## Mo3In (Pm-3n, #223)
r²SCAN results
K0: 223 GPa

## SrCaMgAs2 (Cmc21, #36)
PBEsol results
K0: 43 GPa

## Ir2CuAl (P4mm, #99)
PBEsol results
K0: 245 GPa

## A15 Mo3Al (Pm-3n, #223)
PET-OMAD-S (machine-learned potential) results
K0: 227 GPa

## ScAg2InO4 (P-3m1)
PBEsol results
K0: 131 GPa

## CdPb3Se3Te (R3m, #160)
SevenNet-l3i5 (machine-learned potential) results
K0: 20 GPa

## Mg2Rh (C2/c, #15)
PBEsol results
K0: 89 GPa

## Ti2WGe2Si4 (C222, #21)
PET-MAD-S 1.6 (machine-learned potential) results
K0: 146 GPa

## CdZn2Te3 (Cc, #9)
bond-order (force field) results
K0: 49 GPa

## lithium gallium sulfide (LiGaS2) (P-4m2, #115)
PET-MAD-S 1.6+D3(BJ) (machine-learned potential) results
K0: 52 GPa

## Zn4S2SeTe (P3m1, #156)
BEEF-vdW results
K0: 53 GPa

## RbKF2 (Fm-3m, #225)
AFQMC results
K0: 44 GPa

## Ta3W2Mo (P4/mmm, #123)
PET-OMat-S (machine-learned potential) results
K0: 232 GPa

## Sr2ZnPBi (P21/m)
PBEsol results
K0: 34 GPa

## In3GaS3Se3 (R3, #146)
SevenNet-l3i5 (machine-learned potential) results
K0: 62 GPa

## Mg3RhGa2 (Immm, #71)
MACE-MPA-0 (machine-learned potential) results
remark: doubtful: it relaxed to a cell whose proportions differ from the given one's by over 8%
K0: 67 GPa

## BaV2PdO8 (P-3, #147)
SevenNet-l3i5 (machine-learned potential) results
K0: 29 GPa

## Mg2NiCu3 (R-3m, #166)
PBEsol results
K0: 113 GPa

## Y2Cu2Ga (Cmmm)
MACE-MPA-0 (machine-learned potential) results
K0: 71 GPa

## Cd2MgZn3S2Se4 (P1)
PET-MAD-S 1.6+D3(BJ) (machine-learned potential) results
K0: 61 GPa

## Co3IrPt8 (C2/m, #12)
r²SCAN results
K0: 252 GPa

## BaRuRhP2 (I-4m2, #119)
PBEsol results
K0: 101 GPa

## Pd2Si3 (P63/mmc, #194)
AM05 results
K0: 156 GPa

## LaScNi2Al4 (Amm2, #38)
PBEsol results
K0: 90 GPa